Simulation summary

Crystal & Symmetry & System & Method & Remark & Result \\
\hline
gas-phase dissociation Nb(NMe2)3⁺ → Nb(NMe2)2⁺ + NMe2 & - & - & ωB97M-V//ωB97X-D3(BJ) & not checked against measurements & energy change on dissociation at 0 K 3.91 eV \\
O loss from adsorbed HCOOH to give CHOH* and O* on Mo(110) after preadsorption of 2.3 C5H5 per nm² & - & 1.75 nm² of surface per periodic cell & RPBE//rev-vdW-DF2 & the barrier may be too high, as the path starts above the reactants' lowest state; the clean surface's cell may differ in width & TS energy shift, covered minus clean surface, gas-referenced 0.31 eV \\
low-density a-InGaZnO4 (ρ = 5.53 g/cm³) & - & O atom (neighbours Zn at 1.93 Å (which has 4 O), Zn at 2.01 Å (4 O), In at 2.17 Å (5 O), In at 2.43 Å (5 O)), quenched sample no. 1, free of defects, convolved with a 1 eV broadening function, energies calibrated on the observed peak of ZnO & r2SCAN with half a core hole & such values missed their lab check; a learned potential made the glass & E_onset (O K-edge, σ = 0.25 Mb) 531.33 eV; O K-edge XAS centroid (528–548 eV) 538.30 eV; O K-edge XAS peak position (only peak) 536.2 eV \\
a-Al2O3 (7.2 OH/nm²) & - & reaction [C2H5S]* + Mo(CO)6 → [C2H5S]Mo(CO)5* + CO at a full inhibitor layer of ethanethiol (bound by EtSH + OH* → C2H5S* + H2O; 4.5 per nm²), cell footprint 1.11 nm² & ωB97M-V//r2SCAN+rVV10 & not checked against measurements; one patch of a glass that a learned potential made; the slab has a lower form & transition-state energy relative to the separated reactants 0.66 eV; activation energy from the adsorbed state 1.22 eV; reaction energy with the products still adsorbed, referenced to the separated reactants 0.07 eV; reaction energy including product desorption, relative to the separated reactants 0.08 eV \\
self-trapped holes (a peroxide at charge +2) in amorphous In-Ga oxide (In:Ga = 1:2) & - & on atoms within a few Å of an O site at the top of the valence band, originally bonded to Ga at 1.84 Å, Ga at 1.87 Å, Ga at 1.89 Å, Fermi level at the conduction band minimum, against the perfect film & hybrid DFT (HSE06) & a learned potential made the glass; not checked against measurements, and a related check on crystals missed; a single hole may be bound too weakly; one site in one model & energy of formation for charge state +1 2.49 eV \\
clean (110) surface of tungsten & - & C atom (bonded to 3 H and C; one of 2 alike) of intact adsorbed tricarbonyl(2,3-dimethylbutadiene)ruthenium, adsorbate coverage of 0.88 per nm² & r2SCAN on r2SCAN+rVV10 geometries & at best metastable, as a reacted form is lower; a charge-transfer final state, so the main line may lie higher & atoms-in-molecules (AIM) charge on C with the core vacancy present and its charge counted -1.14 e; extra electrons in the adsorbate's Bader volumes with the core hole relative to the ground state (overestimate of charge transfer) 0.71 \\
borophosphosilicate glass with three B and two P to 14 Si (modelled as Si28B6P4O75) & - & reaction P-O + HF → P-F + H-O of one molecule with one P-O bond, at one 1.56 Å bond picked as typical, with the attacked P bonded to 4 O, and the leaving O to 1 P and 1 Si at an angle of 134° to the bond, with the molecule beside it, before it reacts & r2SCAN+rVV10 & the glass is a bond-switching model & P(attacked)–O(leaving) distance 1.55 Å; P–F distance (attacked atom to the molecule's F) 2.99 Å; r(F_mol···H_transferred) 0.96 Å; leaving O–transferred H separation 2.92 Å \\
aqueous H2O2/F⁻ oxidation of the Ge-Si bond in a GeH2(SiH3)-SiH3 cluster representing SiGe & - & stepwise oxidation by 1 molar preassociated etchant with 3 added explicit waters & PBE0-D3(BJ)/SMD//B3LYP-D4 & this method missed its lab check; ωB97M-V's barriers for Ge and SiGe are far above those from measured etch rates & activation free energy at 25 °C (largest rise from the reactants or any earlier minimum) 97.5 kJ/mol; log10 of the pseudo-first-order Eyring rate constant per bond in s⁻¹ at 25 °C and 1 mol/L preassociated etchant -4.3 \\
clean (-111)-oriented monoclinic ZrO2 surface & - & C atom (bonded to 3 H and N; C-N 1.45 Å; one of 7 alike) of intact adsorbed Hf(NMe2)4, adsorbate coverage of 0.75 per nm² & PBEsol ΔSCF on r2SCAN+rVV10 geometries & not checked against measurements & shift of the carbon 1s binding energy from that of carbon bonded to 3 H and one N in tetrakis(dimethylamino)hafnium vapour -0.46 eV \\
gaseous AlMe(OAc)⁺ & - & singlet, cation of: (acetato)(methyl)aluminium & ωB97X-D3(BJ) & - & zero point energy (ZPE) 2.409 eV \\
Si(110) with adsorbed H covering the rest of the surface & - & band of the rock of SiH2 bonded to Ge and Si (mixed with the rock of SiH3 bonded to Si; one mode per cell) at the reacting site after the step Si2H6(g) → Si2H5* + H* (at two bonded surface atoms (bare Ge and bare Ge)), cell covering 1.3 square nanometres & DFT-PBEsol & not checked against measurements; the product may have lower forms; less sure, as it couples to atoms that were held & infrared intensity per cell for polarization perpendicular to the surface 0.4 km/mol \\
Pd3B & Pnma, no. 62 & r2SCAN-relaxed structure, c < a < b & DFT-PBEsol & - & resistivity–mean free path product for transport along a, constant-λ approximation 19.4 ×10⁻¹⁶ Ω m²; b-axis ρ₀λ figure of merit in the constant-mean-free-path approximation 11.3 ×10⁻¹⁶ Ω m²; ρ₀λ product along c (constant mean free path approximation) 11.3 ×10⁻¹⁶ Ω m²; ρλ (constant λ, from direction-averaged σ) 13.2 ×10⁻¹⁶ Ω m² \\